DFT results

[r2SCAN meta-GGA] GaAlBAs3 (space group Imm2, no. 44), (100) surface, 11.3-Å-thick slab: E_surf = 0.73 J/m2
[r2SCAN+rVV10] Ni3Sb2As2 (space group P2_1/c, no. 14), (010) surface, 6.4-Å-thick slab: E_surf = 1.16 J/m2